At the DFT (PBEsol) level, the (010) surface plane of CuCdGaS3 [Cm, monoclinic] (3.8 Å film) shows a calculated smallest direct gap of 1.627 eV.
According to r²SCAN+D3(BJ), a sheet of Bi3Se4 [R-3m] (1 layer) has a ΔE_f of -0.3 eV atom⁻¹.